Calculated properties

We ran r2SCAN+rVV10 on the band of the antisymmetric Si-O stretch of O bonded to C and Si (mixed with the O-C stretch of CH3 bonded to O; 2 modes per cell) at the reacting site after the step O-H* + Si(nPr)(OMe)3 → O-Si(OMe)3* + C3H8 on α-cristobalite SiO2(101) slab bearing 4.9 single silanols (≡Si-OH) per square nanometer of surface (lateral cell size 1.6 nm²) (remark: not checked against measurements; the product may have lower forms) and found that its infrared intensity (per cell, field normal to the surface) is 28 km/mol.